DFT results

Calculations on RbCuTe (C2/m, No. 12) with r²SCAN+rVV10 yield a ΔE_f of -0.7 eV atom⁻¹.
Calculations on Y₄RuIn₂ (C2/m, No. 12) with r²SCAN yield a ΔE_f of -0.5 eV atom⁻¹.